crystal  space group  system  functional  calculated bandgap [eV]  measured
Ru2TaTi  P2/m, monoclinic  -  r2SCAN+rVV10  0.00  -
TiZrSeS3O2  -  nanosheet, biaxially strained in plane by +1%  HSE06  1.72  -
ScLiO2  C2/c, monoclinic  with the lattice vectors of LiAuO2  PBEsol  2.98  -
Mg2CdSe3  P-3m1, trigonal  -  HSE06  1.72  -
AgCl  Fm-3m, cubic  with the lattice vectors of AgBr  PW91  0.97  unstrained AgCl (rock-salt, Fm-3m): band gap 3.2 eV (300 K, indirect)
ZrHfSr2O6  P4/mmm, tetragonal  -  PBEsol  3.44  -
Sn2Si3Ge5  R3m, rhombohedral  -  rev-vdW-DF2  0.00  -
ScCd2  P6/mmm  at 3 GPa  revTPSS  0.00  -
SnGeTe2  C2/m  R-3m order  r2SCAN  0.23  -
MoZrS4  P2/m, monoclinic  -  r2SCAN+rVV10  0.00  -
BSb  P-6m2, hexagonal  -  LDA  0.00  -
CrTiO3  R32, rhombohedral  -  PBE  0.00  -